DFT results

We ran hybrid DFT (HSE06) on a $\mathrm{Sb_{Si}}$ center in α-trisilicon tetranitride (P31c, trigonal) (6c site (0.08, 0.51, 0)) and found that its transition level above valence band (+1/-1) is 3.17 eV, its transition level below conduction band (+1/-1) is 2.96 eV, its transition level above valence band (-1/-2) is 5.44 eV, its transition level below conduction band (-1/-2) is 0.70 eV, its transition level above valence band (-2/-3) is 5.68 eV and its transition level below conduction band (-2/-3) is 0.46 eV. When a $\mathrm{As_{N}}$-$\mathrm{Li_{Ga}}$ pair in alpha-gallium mononitride is calculated with hybrid DFT (HSE06) (remark: As_N–Li_Ga(+4) can rearrange into a lower defect; As_N–Li_Ga(+4) may not be converged; As_N–Li_Ga can rearrange into a lower defect; a lower state of As_N–Li_Ga(+4) may be missing), the binding energy (positive if they attract) (As_N(+1) + Li_Ga(+1) + 2 h⁺ → As_N–Li_Ga(+4)) is 4.20 eV. We ran DFT (r2SCAN) on the (110) surface of Fe5Pt (Cmmm) (ending in half a plane of Fe over Fe and Fe) and found that its outer atoms move out from slab middle (Fe) is -0.33 Å. We ran r2SCAN+rVV10 on the (100) surface plane of GaBa$_2$SbS$_5$ (Pnma, orthorhombic) (outermost layer S, subsurface Sb) and found that its surface energy is 0.49 J/m².